Simulation summary

r2SCAN with HSE06 band edges gives the Hf₃Si₂/InP (110) interface (remark: this method failed a lab check: a barrier's change between two contacts on one III–V crystal; this method failed a lab check: a barrier's change between two nitrides or other such compounds on Si or Ge) an electron barrier of 0.32 eV and a hole barrier of 1.02 eV.

r2SCAN+rVV10 predicts that ferroelectric orthorhombic HfO₂ (110)/Cu₂SiS₃ (010) has a work of separation of 1.70 J/m², a shortest distance across of 1.66 Å and an interface dipole of -2.54 eV.

r²SCAN gives the TiAl/N-terminated diamond (001) interface an interface energy of 0.76 J/m².

r2SCAN+rVV10 with HSE06 band edges gives the hexagonal NbN (101̄2)/LaP (100) interface (remark: this method failed a lab check: a barrier's change between two metals on one substrate) an electron barrier of -0.41 eV and a hole barrier of 0.49 eV.

r²SCAN gives Bi substituting for N at the Al₀.₂₅Ga₀.₇₅N/GaN(0001) heterointerface (2.85×10¹⁴ per cm²) a segregation energy (from the interior of GaN) of -0.02 eV, a segregation energy (from the interior of Al0.25Ga0.75N) of -0.45 eV and a partition energy (inside Al0.25Ga0.75N less inside GaN) of 0.43 eV.

HSE gives Zn-for-In substitution at the TiN/InP interface, TiN(001) ∥ InP(001) (1.43×10¹⁴ per cm²) (remark: a nearly equal site gives another shift; an idealized interface; the same calculation in r2SCAN failed its lab check on Si and Ge) an energy relative to the main interface site (in place of In, in the interior of InP) of 0.73 eV, an energy relative to the main interface site (in place of In, in the fourth atomic layer of InP) of 0.13 eV and an energy relative to the main interface site (in place of In, in the second atomic layer of InP) of 0.00 eV.

HSE06+SOC gives the InAs₀.₈₁₂₅P₀.₁₈₇₅/InAs₀.₁₂₅P₀.₈₇₅ heterojunction, pseudomorphic on InAs₀.₈₁₂₅P₀.₁₈₇₅(110) an electron barrier from the first layer into the second of 0.182 eV, a hole barrier from the first layer into the second of 0.213 eV, a theoretical first layer's gap of 0.484 eV and a theoretical second layer's gap of 0.880 eV.

r2SCAN+rVV10 gives Fm-3m Co(100) on R-3c ScBO3(10-14) (remark: this method failed a lab check: work of separation) a work of separation of 1.11 J/m².